{"formula": "BaPd5", "sg": "P6/mmm", "case": "shear strain of +2.25% between the [11-20] and [1-100] directions", "xc": "LDA", "avg. NN distance r_NN [Å]": 2.730, "minimum first-shell coordination distance d_min of Pd [Å]": 2.647, "longest Pd–X distance (X = first-shell neighbor) [Å]": 2.744}
{"formula": "Ge7Si5", "sg": "P3m1", "xc": "PET-OMat-S (machine-learned potential)", "C44 [GPa]": 45.51, "Voigt-Reuss-Hill Poisson ratio ν_VRH": 0.203, "calculated Vickers hardness (empirical relation) [GPa]": 7.739, "v_L (polycrystal) [km s⁻¹]": 5.841, "polycrystalline shear wave velocity [km s⁻¹]": 3.565, "Debye characteristic temperature from elastic data [K]": 416.7}